DFT results

Within GW (G0W0@r2SCAN), CsBaP in P4/nmm, tetragonal is found to have a calculated band-gap energy of 2.0 eV. Within Boltzmann equation in PET-MAD, on a structure that the potential relaxed and DFT didn't, La₂O₂(O₂) in C2/m, monoclinic (temperature: 300) is found to have a mean lattice thermal conductivity κ_L at 300 K (BTE, machine learning potential) of 8.87 W m-1 K-1, a maximum directional lattice thermal conductivity κ_lat at T = 300 K (BTE with MLIP force constants) of 10.39 W m-1 K-1, a MLIP-BTE phonon thermal conductivity at 300 K, minimised over all directions of 6.41 W m-1 K-1, a MLIP-based Boltzmann-transport lattice thermal conductivity anisotropy (highest/lowest direction) at 300 K of 1.62, a κ_L,avg (300 K, isotopically pure, BTE, MLIP) of 8.88 W m-1 K-1 and a mean relative phonon linewidth at 300 K (BTE, machine-learning potential) of 2.02 %.